DFT results

We ran HSE06 on r2SCAN geometries on an O atom (bonded to 1 In, 2 Ga and 1 Zn; 3.13 Å from the defect) at an O vacancy (charge 0; the missing O was bonded to 3 In and 1 Ga; nearest metals In at 1.8 Å, In at 2.0 Å, In at 2.2 Å, Ga at 2.4 Å and Ga at 3.3 Å) in am-InGaZnO4 (remark: such values missed their lab check; a learned potential made the glass) and found that its ¹⁷O quadrupole coupling C_Q (eQV_zz/h) is 2.46 MHz.